Computed values

We ran GAM on Sr₂Pd₂Au₂SiGe₃ [C2, No. 5] and found that its heat of formation is -0.34 eV per atom.